First-principles data

With WC, we obtain for TaNbW2 (C2/m) (C2/m order with 67% unlike pairs) (remark: doubtful: it includes the strain energy of another functional's geometry) an energy relative to the C2/m order with 44% unlike pairs of 1.306 meV/atom.